First-principles data

Task: estimate the r²SCAN+rVV10 result for Al2 Ba3 N4 in Pnna.
Answer: formation energy -1.19 eV per atom

Q: What does r²SCAN+rVV10 give for BeTe in P4/nmm?
A: The formation energy is -0.32 eV per atom.

Q: What does r2SCAN give for PaTaO5 in C2/c?
A: The formation energy is -3.50 eV per atom.

Task: estimate the r2SCAN result for Al2 In1 K1 Te4 in I422.
Answer: formation energy -0.71 eV per atom